Simulation summary

According to r2SCAN+rVV10, K2 N4 O3 (Pmn21) has an atomic volume of 14 Å3/atom.

At the r2SCANh level, Nb3 O6 Sc1 (R-3c) shows an atomic volume of 12 Å3/atom.

At the r2SCAN+rVV10 level, In2 Mg1 N4 Sn1 (Pmn21) shows an atomic volume of 15 Å3/atom.

At the r2SCAN level, Al1 Co1 Fe2 (Immm) shows an atomic volume of 12 Å3/atom.